Calculated properties

Q: What does LDA on r2SCAN+rVV10 geometries give for a shorted capacitor of wurtzite Al0.67Sc0.33N (0001) between W(110) electrodes (8 cation planes thick, ordered alloy with zigzag chains of the rarer cation, bcc W strained to fit the film, abrupt single-domain model, with 1/3 N added for each outermost cation at its top interface, polarized toward the top interface) (remark: not checked against measurements; includes any change in the interface's reconstruction)?
A: The energy change from the stoichiometric interface (relative to N2 at 0 K, uncorrected) is -2.49 eV per N added.